Calculated properties

- Ba2 La2 Ni1 O12 Te2 in R-3, #148, neutral Ba-site vacancy, supercell of 38 atoms: DFT-r2SCAN mean outward relaxation of the nearest neighbours around the defect 0.082 Å, maximum host-atom displacement Δr<sub>max</sub> 0.304 Å
- Ge4 Se5 Sn4 Te3 in Pm, #6: r2SCAN-L (remark: doubtful: it includes the strain energy of another functional's geometry) E<sub>f</sub> -0.25 eV atom⁻¹
- K2NiCl5 in I4mm: DFT-PBEsol E<sub>f</sub> -1.31 eV atom⁻¹
- Bi1 N1 O5 Sr1 in P1, #1, neutral O-site vacancy (site 6 of 6), supercell of 32 atoms: DFT-HSE06 mean outward relaxation of the nearest neighbours around the defect -0.217 Å, maximum host-atom displacement Δr<sub>max</sub> 0.273 Å
- Ba1 In2 Te4(101) in P4/nbm, #125, 13.6 Å thick film: vdW-DF3-opt2 ionisation energy 5.41 eV
- D019 Co<sub>3</sub>Pt(0001), 6.1 Å thick film: DFT-PBEsol surface energy per unit area 2.34 J/m^2
- O4 Pb1 Zr1(110) in I4<sub>1</sub>md, #109, 4.9 Å thick film: TASK EA 5.63 eV
- In1 Pd1 in C2/m, #12, neutral Pd antisite on the In site (next to 5 In and 6 Pd), supercell of 30 atoms: DFT-HSE06 DOS near E<sub>F</sub> (about ±0.4 eV) 0.326 states/eV per atom